First-principles data

With GGA-PBEsol, we obtain for BaAuP (#194) (remark: without LO-TO splitting) a highest zone-center phonon frequency of 214 cm⁻¹.
With optB88-vdW, we obtain for cubic zirconium trialuminide a theoretical band gap of 0.00 eV. In experiments on ZrAl3 (tetragonal, I4/mmm), the band gap is 0 eV (a metal, no gap).
Calculations on rocksalt lithium chloride (at 4 gigapascals) with GW (G0W0@PBE) yield a theoretical band gap of 9.54 eV. When LiCl (rock-salt, Fm-3m) at ambient pressure is measured, the band gap is 9.5 eV (approximate).
Calculations on NbW (P4/mmm) (3 + 3 superlattice) with GGA-PBEsol yield a volume of 16.5 Å³ per atom.
Calculations on rocksalt lead(II) selenide (-1% uniaxial strain parallel to [001]) with GGA-PBEsol yield a density of 8.431 g/cm³, a mean distance to the nearest neighbour of 3.021 Å, a shortest distance from Pb to its first shell of neighbours of 3.021 Å, a longest distance from Pb to its first shell of neighbours of 3.054 Å and a mean transverse strain of 0.078 %. As measured, unstrained PbSe (cubic, Fm-3m) has a density of 8.15 g/cm³.
Calculations on TaGeC2 (#160) with PET-OMat-S (machine-learned potential) yield a formation energy of 0.33 eV per atom.
With RPBE, we obtain for HfZn3 (Fm-3m) a density of states within about 0.2 eV of the Fermi level of 0.293 states/eV per atom and a mean Fermi velocity of 5.385 10⁵ m/s.
Calculations on vacancy-ordered double perovskite cesium hexachlorostannate(IV) (at 6 gigapascals) with HSE06@PBE yield a theoretical smallest direct gap of 3.532 eV. Experiment gives Cs2SnCl6 (vacancy-ordered double perovskite, Fm-3m) at ambient pressure a band gap of 3.9 eV.